Compound  Symmetry  Case  Theory  Remark  Result  measured
ZnSnO2  P4mm  -  r2SCAN+D3(BJ)  -  V/N 17 Å³/atom  -
wurtzite tin monocarbide  -  -  optB88-vdW  -  calculated Eg 1.2 eV  -
MoSe2  -  sheet, +1.5% biaxial strain in its plane  DFT-PBE  -  calculated Eg 1.3 eV  -
ditantalum pentoxide  I4/mmm  -  DFT-PBE  -  minimum optical phonon frequency ω_min at the Γ point (imaginary modes negative) -174.5 cm-1; orientationally averaged electronic relative permittivity εr,∞ 4.164; n∞ (orientational average) 2.041  Ta2O5 (phase not stated): electronic permittivity = 4.84 (from refractive index squared), refractive index = 2.27 (at 488 nm)
Fe2PtNi  Pmmm  -1.6% biaxial strain in the (010) plane  LAK  -  net magnetization 1.7 μB per atom  -
dicesium oxide  R-3m  +4.5% [0001]/[1-100] shear strain  DFT-PBE  -  mean nearest-neighbour distance 2.881 Å; shortest O–neighbor distance in the first coordination shell 2.881 Å; largest O–ligand distance in the first coordination shell 2.881 Å  -
ordered Zr0.4Hf0.6N  I4/mmm  -  AM05  -  calculated Eg 0.0 eV  -
MgAl2ZrO6  R32  at 4.5 GPa  DFT-PBE  -  a-axis length 5.116 Å; cell parameter along the c axis 12.51 Å; ρ_calc 4.664 g/cm3; mean nearest-neighbour distance 1.910 Å; shortest O–neighbor distance in the first coordination shell 1.875 Å; largest O–ligand distance in the first coordination shell 2.011 Å  -
In2SeS  Pmn21  -  MACE-MPA-0 (machine-learned potential)  -  minimum optical phonon frequency ω_min at the Γ point (imaginary modes negative) 34.96 cm-1  -
Ta2Nb2TiN5  C2/m  -  DFT-PBEsol  -  V/N 10 Å³/atom  -
ScRuGe  P-62m  -  DFT-PBE  -  D(E) averaged from about 0.2 eV below to about 0.2 eV above EF 0.325 states/eV per atom  -
BaPbSn2O6  Amm2  -0.5% biaxial strain in the (001) plane  DFT-PBEsol  -  a-axis length 8.158 Å; b 5.769 Å; cell parameter along the c axis 5.855 Å; ρ_calc 8.170 g/cm3; mean nearest-neighbour distance 2.158 Å; shortest O–neighbor distance in the first coordination shell 2.036 Å  -
TiWO5  Pmc21  +2% biaxial strain in the (001) plane  DFT-r2SCAN  doubtful  hole effective mass (harmonic mean over directions) 4.179 m₀  -
AlB2N2P  P3m1  -  DFT-PBEsol  -  V/N 9 Å³/atom  -
YSc2N3  P-3m1  -  DFT-PBEsol  -  E_form -2.0 eV atom⁻¹  -
tin ditelluride  Fd-3m  -  PW91  -  D(E) averaged from about 0.4 eV below to about 0.4 eV above EF 0.647 states/eV per atom  -